DFT results

non-SCC DFTB (tight binding) run on 3C-silicon carbide, ε_biax = -3% in the (001) plane finished: energy relative to the unstrained cell = 28.86 meV/atom, mean in-plane stress, positive in tension = -15.47 GPa
PET-OMAD-S (machine-learned potential) run on In2PAs (R3m), +2.4% biaxial strain in the (0001) plane finished: energy relative to the unstrained cell = 11.47 meV/atom, mean in-plane stress, positive in tension = 2.734 GPa
MACE-MPA-0 (machine-learned potential) run on Sr₂ZrSnO₆ (I4/m), ε_biax = -2.4% in the (100) plane finished: energy relative to the unstrained cell = 15.40 meV/atom, mean in-plane stress, positive in tension = -7.609 GPa
MACE-MPA-0 (machine-learned potential) run on ordered Ge₀.₅Si₀.₅O₂ (C2), -1.5% uniaxial strain parallel to [001] finished: energy relative to the unstrained cell = 0.518 meV/atom, uniaxial stress, positive in tension = -0.660 GPa